Computed values

| Crystal | Symmetry | Method | Remark | Cell volume per atom [Å3/atom] |
|---|---|---|---|---|
| BaSrScBiO₆ | R3 | MACE-MPA-0 (machine-learned potential) | - | 14.8 |
| Ba₂SrV₃O₉ | P-3m1 | DFT-PBEsol | doubtful | 11.6 |